Calculated properties

Ba2BiSbO6 [#12], +3% [100] uniaxial strain | BLYP+D3 | calculated Eg (direct) 1.863 eV